{"formula": "monoclinic K3Mg2ZnAs3O12", "sg": "No. 5", "xc": "r2SCAN meta-GGA", "enthalpy of mixing ΔH_mix from the I-4 end members KMgAsO4 and KZnAsO4 [meV/atom]": -0.005}